DFT results

Calculations on tetragonal perovskite LiLaTi2O6 with r²SCAN yield a calculated band gap E_g of 2.45 eV. Calculations on R8 tin with r²SCAN yield a density of states within about 0.4 eV of the Fermi energy of 0.186 states/eV per atom. With GGA-PBEsol, we obtain for a Sb atom occupying a Ge lattice site in Si4C3Ge [Amm2, #38] (1-in-4 replacement) a density of states within about 0.4 eV of the Fermi energy of 0.108 states/eV per atom. Calculations on Al3GaN4 [P-43m] with r²SCAN yield a V/N of 10.7 Å3/atom. With r²SCAN, we obtain for a neutral Cu vacancy in Y2InCu [P4/mmm] (32-atom cell) an average outward movement of the atoms coordinating the defect site of 0.051 Å and a maximum displacement of a host atom from its unrelaxed position of 0.062 Å. Calculations on HfTiN2Br2 [P21/m] with DFT-LDA (remark: doubtful) yield an average electron effective mass of 0.43 m_e. Calculations on the (111) surface of diamond-cubic Ge [Fd-3m] (16.4 Å film, hydrogen-capped) with r²SCAN yield an IP of 4.53 eV. With DFT-LDA, we obtain for the (010) facet of Ti4CN3 [C2/m, #12] (4.5 Å thick film) a surface energy γ of 3.71 J/m². Calculations on PbCdTe2 [R-3m, #166] with SevenNet-0 (machine-learned potential) (remark: without LO-TO splitting) yield a highest phonon wavenumber at q = 0 (without LO–TO splitting) of 106 cm^-1. Calculations on a sheet of Ge2SeS with HSEsol (remark: doubtful: it includes the strain energy of another functional's geometry) yield a mixing enthalpy ΔH_mix with respect to GeSe and GeS in the same 2D structure of 3.649 meV per atom. Calculations on the (010) facet of CsGeBr2Cl [Cm, #8] (8.0 Å thick film) with r²SCAN yield a surface energy γ of 0.09 J/m². Calculations on the (001) facet of W2MoSi6 [C222, #21] (13.3 Å thick film) with AM05 yield a workfunction of 4.15 eV. Calculations on neutral F in an interstitial position in ReSTe [I-4m2, #119] (relative to the pure elements, supercell of 24 atoms) with GGA-PBE yield a ΔE_f of -1.65 eV. With GGA-PBEsol, we obtain for CoCuAl4 [P4/mmm, #123] a density of states within about 0.4 eV of the Fermi energy of 0.523 states/eV per atom. With GGA-PBEsol, we obtain for Al2B4PN5 [C222, #21] an a of 4.031 Å, a b-axis length of 12.28 Å and a lattice parameter c of 4.024 Å. With r²SCAN, we obtain for WSnTe4 [Imma, #74] a V/N of 32.6 Å3/atom.